formula, symmetry, functional, result, experiment
La8Pt5Au, I-4, r2SCAN, worst-axis resistivity scaling figure of merit ρ0 × λ 37.6 ×10⁻¹⁶ Ω m², -
intermetallic MgNiCu4Zn2, P4/mmm, r2SCAN, mean Mg Bader volume 5.2 Å^3; mean Ni Bader volume 12.2 Å^3; mean Cu Bader volume 13.9 Å^3; mean Zn Bader volume 13.6 Å^3, -
YRhO3 (yttrium rhodium oxide), Cmcm, r2SCAN shifted to the HSE06 gap, long-wavelength refractive index 2.41; ε∞ 5.82; index of refraction n for 589 nm light 2.51; long-wavelength birefringence 0.116; Δn(589 nm) 0.134; constringence 18, -
La6As2P3Se, C2/m, r2SCAN+rVV10, L* value 62; a* coordinate in CIELAB color space 2; CIE b* 0.00; CIELAB chroma C* 2, -
Ca4SbNTe, Cmcm, r2SCAN+rVV10, heat of formation -1.48 eV atom⁻¹, -
intermetallic TaAuAl, I4mm, r2SCAN, real part of the dielectric constant at a wavelength of 633 nm 2.9; ε″(633 nm) 26, -
TiCoRh4Zn2, P4/mmm, r2SCAN, absolute value of the nuclear quadrupole coupling constant of cobalt 32.3 MHz; highest Co NQR frequency 6.92 MHz; rhodium electric field gradient (Vzz) 1.79 ×10²¹ V/m²; electric field gradient asymmetry η at the rhodium nucleus 0.52, -
CaLaGa3OS6, P2_1, r2SCAN, splitting of the top two valence bands 0.00 eV, -
C15H13ClN4O2, P-1, r2SCAN+rVV10, calculated band-gap energy 2.70 eV, -
intermetallic Co4Ir3, Immm, r2SCAN, electron occupation of the 3d subshell per cobalt atom 7.7; normalized first moment of the occupied Co 3d projected density of states about EF -2.92 eV; electron occupation of the 5d subshell per iridium atom 8.0; normalized first moment of the occupied Ir 5d projected density of states about EF -3.58 eV, -
1T-VCl2, -, r2SCAN+U+rVV10, pressure coefficient of the band gap dE_g/dP -8.1 meV/GPa; calculated band gap volume deformation potential 0.18 eV; calculated dE_g^dir/d ln V 0.18 eV; log-log slope of magnetic moment versus volume 0.06; bulk modulus B 22.2 GPa, bulk modulus = 22.5 GPa
C8H17NO2, P2_1, HSE06, calculated minimum direct band gap 6.77 eV; calculated Eg (with SOC) 6.72 eV, -